DFT-PBEsol gives a (010) slab of Al2RuN3 (Pmmn, no. 59) (4.2 Å film) an electronic DOS in a window of about ±0.2 eV centered on the Fermi energy of 0.389 states/eV per atom.